Computed values

formula; symmetry; case; functional; remark; result
Ga3Fe2N5; Cmc21, No. 36; temperature: 300; Boltzmann equation in r²SCAN; without scattering by spins; "average κ_L (r2SCAN, 300 K) 84.8 W/m-K; lattice contribution to the thermal conductivity along the least conducting axis at 300 K, calculated by solving the BTE with the r²SCAN functional 57.20 W/m-K; r2SCAN Boltzmann-transport lattice thermal conductivity anisotropy (highest/lowest direction) at 300 K 1.73"
YTlTe2; R-3m, No. 166; temperature: 300; Boltzmann equation in r²SCAN; -; "average κ_L (r2SCAN, 300 K) 1.05 W/m-K; lattice contribution to the thermal conductivity along the least conducting axis at 300 K, calculated by solving the BTE with the r²SCAN functional 0.90 W/m-K; r2SCAN Boltzmann-transport lattice thermal conductivity anisotropy (highest/lowest direction) at 300 K 1.26; average frequency-normalised phonon linewidth at 300 K (Boltzmann transport, r2SCAN) 3.62 %; fractional contribution of intermode tunnelling to κ_ph at T = 300 K from the phonon Boltzmann equation in r2SCAN 6.45 %"
AlSiCN; P3m1, No. 156; temperature: 300; Boltzmann equation in r²SCAN; -; "average κ_L (r2SCAN, 300 K) 294.9 W/m-K; lattice contribution to the thermal conductivity along the least conducting axis at 300 K, calculated by solving the BTE with the r²SCAN functional 233.46 W/m-K; r2SCAN Boltzmann-transport lattice thermal conductivity anisotropy (highest/lowest direction) at 300 K 1.39; average frequency-normalised phonon linewidth at 300 K (Boltzmann transport, r2SCAN) 0.18 %; fractional contribution of intermode tunnelling to κ_ph at T = 300 K from the phonon Boltzmann equation in r2SCAN 0.03 %"
Fe2YLuLi2H12; F-43m, No. 216; temperature: 300; Boltzmann equation in r²SCAN; -; "average κ_L (r2SCAN, 300 K) 3.19 W/m-K; lattice contribution to the thermal conductivity along the least conducting axis at 300 K, calculated by solving the BTE with the r²SCAN functional 3.19 W/m-K; r2SCAN Boltzmann-transport lattice thermal conductivity anisotropy (highest/lowest direction) at 300 K 1.00; mean fractional phonon linewidth ⟨Γ/ω⟩ at T = 300 K from r²SCAN 3.5 %"
GaRu2ReGe4; P-4n2, No. 118; temperature: 300; Boltzmann equation in r²SCAN; -; "average κ_L (r2SCAN, 300 K) 1.99 W/m-K; lattice contribution to the thermal conductivity along the least conducting axis at 300 K, calculated by solving the BTE with the r²SCAN functional 1.55 W/m-K; r2SCAN Boltzmann-transport lattice thermal conductivity anisotropy (highest/lowest direction) at 300 K 1.43; mean fractional phonon linewidth ⟨Γ/ω⟩ at T = 300 K from r²SCAN 2.2 %; fractional contribution of intermode tunnelling to κ_ph at T = 300 K from the phonon Boltzmann equation in r2SCAN 25.63 %"
cubic dicalcium silicide; -; temperature: 300; Boltzmann equation in r²SCAN; -; "average κ_L (r2SCAN, 300 K) 8.94 W/m-K; lattice contribution to the thermal conductivity along the least conducting axis at 300 K, calculated by solving the BTE with the r²SCAN functional 8.94 W/m-K; r2SCAN Boltzmann-transport lattice thermal conductivity anisotropy (highest/lowest direction) at 300 K 1.00; average frequency-normalised phonon linewidth at 300 K (Boltzmann transport, r2SCAN) 2.10 %; fractional contribution of intermode tunnelling to κ_ph at T = 300 K from the phonon Boltzmann equation in r2SCAN 2.00 %"
wurtzite beryllium selenide; -; temperature: 300; Boltzmann equation in r²SCAN; -; "average κ_L (r2SCAN, 300 K) 81.2 W/m-K; lattice contribution to the thermal conductivity along the least conducting axis at 300 K, calculated by solving the BTE with the r²SCAN functional 80.42 W/m-K; r2SCAN Boltzmann-transport lattice thermal conductivity anisotropy (highest/lowest direction) at 300 K 1.01; average frequency-normalised phonon linewidth at 300 K (Boltzmann transport, r2SCAN) 0.21 %; fractional contribution of intermode tunnelling to κ_ph at T = 300 K from the phonon Boltzmann equation in r2SCAN 0.03 %"
AlGaCs4Sb2Te2; C2, No. 5; temperature: 300; Boltzmann equation in r²SCAN; -; "average κ_L (r2SCAN, 300 K) 0.62 W/m-K; lattice contribution to the thermal conductivity along the least conducting axis at 300 K, calculated by solving the BTE with the r²SCAN functional 0.36 W/m-K; r2SCAN Boltzmann-transport lattice thermal conductivity anisotropy (highest/lowest direction) at 300 K 2.90; average frequency-normalised phonon linewidth at 300 K (Boltzmann transport, r2SCAN) 4.03 %; fractional contribution of intermode tunnelling to κ_ph at T = 300 K from the phonon Boltzmann equation in r2SCAN 10.88 %"